Simulation summary

WPt6Ni (P4/mmm), V_Pt (q = 0) (next to 8 Pt and 4 W), 32-atom supercell, elemental reference states by vdW-DF (remark: doubtful: it includes the strain energy of another functional's geometry) -> defect formation energy 0.32 eV
Rb2CoNi2S4 (Fmmm), S_i (q = 0), 36-atom supercell, elemental reference states by r²SCAN -> defect formation energy 0.72 eV
Nb5Mo3 (P4/mmm), V_Mo (q = 0) (site 2 of 2), 32 atoms/cell by r²SCAN -> density of states N(E) averaged over approximately EF ± 0.4 eV 0.860 states/eV per atom
Be12Nb (I4/mmm), Nb_Be (q = 0) (12-fold site), 52-atom cell, Nb-rich growth conditions by HSE06 (remark: doubtful: it includes the strain energy of another functional's geometry) -> defect formation energy 3.76 eV
rock-salt HfC (Fm-3m), Pd substituting for Hf, 25% Pd by WC -> density of states N(E) averaged over approximately EF ± 0.4 eV 0.511 states/eV per atom
Ba3Hf2O7 (I4/mmm), Y_Ba (9-fold site), 1 in every 6 substituted by SOGGA11 -> net spin magnetisation per cell 1 μ_B, largest local magnetic moment (spin contribution) 0.219 μ_B
hexagonal Laves phase ZrV2, Mo_V (site 2 of 2), 1 in every 24 substituted by r²SCAN -> substitution energy E_sub -0.65 eV
Zr6FeSi2 (P31m), Pb_Si, 1 in every 6 substituted by PBEsol -> density of states N(E) averaged over approximately EF ± 0.4 eV 1.014 states/eV per atom
cubic Cs2HfBr6 by PBEsol -> E_form -1.84 eV/atom [experiment: formation enthalpy = -1793 kJ/mol (298 K)]
In4Se3S (P1) by LDA (remark: doubtful: it includes the strain energy of another functional's geometry) -> ΔH_mix relative to InSe (C2/m) and InS (C2/m) 4.452 meV/atom
Sc3AlN2 (P6_3/mmc) by r²SCAN -> density of states N(E) averaged over approximately EF ± 0.4 eV 0.326 states/eV per atom
Mo3N2(10-11) surface (R-3c), t_film = 8.3 Å by r2SCAN+SOC (remark: doubtful: it includes the strain energy of another functional's geometry) -> specific surface energy 2.20 J m-2